| compound | space group | method | result |
|---|---|---|---|
| AlAm3S6 | Cmc21 | r2SCAN meta-GGA | unscreened plasma frequency 0.43 eV; rms Fermi velocity ⟨v_F²⟩^(1/2) 0.79 ×10⁵ m/s; ρ0λ product 262 ×10⁻¹⁶ Ω m²; lowest free-carrier plasma energy 0.32 eV; largest principal plasma frequency 0.59 eV; resistivity–mean free path product along the best axis 171 ×10⁻¹⁶ Ω m² |
| V2Zn | Fmmm, orthorhombic | r2SCAN meta-GGA | unscreened plasma frequency 4.92 eV; rms Fermi velocity ⟨v_F²⟩^(1/2) 4.28 ×10⁵ m/s; ρ0λ product 9.57 ×10⁻¹⁶ Ω m²; lowest free-carrier plasma energy 3.56 eV; largest principal plasma frequency 5.75 eV; resistivity–mean free path product along the best axis 7.05 ×10⁻¹⁶ Ω m² |
| YCuZn | C2/m | r2SCAN meta-GGA | unscreened plasma frequency 4.17 eV; rms Fermi velocity ⟨v_F²⟩^(1/2) 4.63 ×10⁵ m/s; ρ0λ product 14.2 ×10⁻¹⁶ Ω m²; lowest free-carrier plasma energy 3.24 eV; largest principal plasma frequency 4.81 eV; resistivity–mean free path product along the best axis 12.0 ×10⁻¹⁶ Ω m² |
| Ga16Ir7Zr6 | Fm-3m, cubic | r2SCAN meta-GGA | unscreened plasma frequency 2.35 eV; rms Fermi velocity ⟨v_F²⟩^(1/2) 2.58 ×10⁵ m/s; ρ0λ product 25.1 ×10⁻¹⁶ Ω m² |
| Pd4Sb | Cmmm | r2SCAN meta-GGA | unscreened plasma frequency 5.59 eV; rms Fermi velocity ⟨v_F²⟩^(1/2) 6.86 ×10⁵ m/s; ρ0λ product 11.5 ×10⁻¹⁶ Ω m²; lowest free-carrier plasma energy 5.22 eV; largest principal plasma frequency 6.25 eV; resistivity–mean free path product along the best axis 9.83 ×10⁻¹⁶ Ω m² |
| Cu2PSe4 | I-42m | r2SCAN meta-GGA | unscreened plasma frequency 2.37 eV; rms Fermi velocity ⟨v_F²⟩^(1/2) 2.16 ×10⁵ m/s; ρ0λ product 20.6 ×10⁻¹⁶ Ω m²; lowest free-carrier plasma energy 2.31 eV; largest principal plasma frequency 2.39 eV; resistivity–mean free path product along the best axis 20.2 ×10⁻¹⁶ Ω m² |
| CaRu5Zr4 | P4/mmm, tetragonal | r2SCAN meta-GGA | unscreened plasma frequency 4.69 eV; rms Fermi velocity ⟨v_F²⟩^(1/2) 6.86 ×10⁵ m/s; ρ0λ product 15.8 ×10⁻¹⁶ Ω m²; lowest free-carrier plasma energy 3.53 eV; largest principal plasma frequency 5.17 eV; resistivity–mean free path product along the best axis 13.3 ×10⁻¹⁶ Ω m² |
| Bi2Pd5 | C2/m, monoclinic | r2SCAN meta-GGA | unscreened plasma frequency 3.76 eV; rms Fermi velocity ⟨v_F²⟩^(1/2) 5.07 ×10⁵ m/s; ρ0λ product 19.2 ×10⁻¹⁶ Ω m²; lowest free-carrier plasma energy 2.95 eV; largest principal plasma frequency 4.49 eV; resistivity–mean free path product along the best axis 14.5 ×10⁻¹⁶ Ω m² |